First-principles data

orthorhombic HfPtZn2 in Cmcm | r2SCAN | heat of formation: -0.7 eV per atom
triclinic BiNbO4 in P-1, (012)-oriented surface | r2SCAN | surface energy per unit area: 0.7 J m⁻²
orthorhombic GeO8Sn3 in Immm | the study of doping limits (r²SCAN, against HSE06's band edges) | n-type pinning energy below the CBM: -2.14 eV | p-type Fermi-level pinning energy above the valence-band maximum: 0.79 eV
Hf2ZrGeO8 in I-42m | HSE06 | ε_s: 23
hexagonal NbO4Tl3 in P6_3 | HSE06 | calculated E_gap: 3.6 eV
TlGa7Al24N32 in Cm | r²SCANh | magnetization M: 0.0 μ_B/atom
Sr3Al2O6 in I4/mmm, neutral Al vacancy | r2SCAN (remark: unsure) | change in net spin moment caused by a single vacancy: 0.00 μB
Rb3V5O14 in P31m, (10-11) surface | r2SCAN (remark: may be polar) | surface energy per unit area: 0.6 J m⁻²